Simulation summary

When the reaction O-H* + HfCp2Me2 → O-Hf(C5H5)2Me* + CH4 (HfCp2Me2 = bis(cyclopentadienyl)dimethylhafnium) at a full inhibitor layer of bis(dimethylamino)dimethylsilane (bound by SiMe2(NMe2)2 + H* → SiC4H12N* + C2H7N; 2.1 per nm²) on amorphous SiO2 with 4.1 OH per nm² (1.45 nm² cell, gas at 10 Pa) is calculated with transition-state theory on ωB97M-V//r2SCAN+rVV10 (remark: not checked against measurements; one patch of a glass that a learned potential made; the slab has a lower form; with estimated vibrations), the lg(r<sub>net</sub> / s⁻¹) per site, competing pathways excluded, T = 150 °C is -9.2, the lg(r<sub>net</sub> / s⁻¹) per site, competing pathways excluded, T = 250 °C is -7.9 and the lg(r<sub>net</sub> / s⁻¹) per site, competing pathways excluded, T = 350 °C is -7.1.